Compound & Symmetry & Functional & Remark & Result \\
\hline
GeTeS & P2$_1$/c & r2SCAN+rVV10 & - & calculated VBM–CBM gap 1.06 eV \\
CrZr$_2$AsSe$_4$ & R$\bar{3}$m & r2SCAN+rVV10 & the magnetic order is undecided & net magnetization 0.00 Bohr magnetons per atom \\
CaCoCrWSe$_6$ & P$\bar{3}$1c & r²SCAN & - & volume 23.7 Å³ per atom \\
vanadium(II) oxide & Cmcm & r2SCAN+U & - & maximum local magnetic moment 2.15 μ_B; magnetic polarization J 0.00 T; energy gain of the FM state over the most stable alternative spin configuration -423 meV per magnetic atom \\
Ti$_3$Mo$_{18}$Re$_6$Se$_{32}$ & P1 & r²SCAN & - & formation enthalpy -0.65 eV per atom \\
NbGa$_4$ & Im$\bar{3}$m & r²SCAN & - & formation enthalpy 0.00 eV per atom \\
Li$_2$SnV$_2$O$_6$ & Pnma & r2SCAN+U & - & net magnetization 0.00 Bohr magnetons per atom \\
Sr$_3$WTe$_5$ & P$\bar{1}$ & r²SCAN & - & formation enthalpy -1.34 eV per atom \\
CuPt2ScO6 & Pm & r²SCAN & - & formation enthalpy -1.44 eV per atom \\
cobaltous oxide & C222$_1$ & r2SCAN+U & - & net magnetization 0.00 Bohr magnetons per atom \\
trizinc diphosphate & Cmce & r²SCAN & - & G-modulus 33 GPa; Young's modulus E 87 GPa \\
InGaV2O6 & P2/c & r2SCAN+U & - & volume 11.4 Å³ per atom \\
MgNi$_4$S$_5$ & C222$_1$ & r2SCAN+rVV10 & - & density ρ 4.76 g cm⁻³; energy above the convex hull of competing phases 48 meV per atom; cohesive energy of the solid 4.38 eV per atom \\
YSbSe4 & P21/m & r2SCAN+rVV10 & - & volume 26.9 Å³ per atom \\
beta-Mg3As2 & P-3m1 & r²SCAN & - & net magnetization 0.00 Bohr magnetons per atom \\
Ca$_3$Fe$_4$Cu$_2$As$_6$ & C2/m & r²SCAN & - & density ρ 5.29 g cm⁻³; cohesive energy of the solid 3.89 eV per atom; Fermi-level density of states 0.295 per eV per atom \\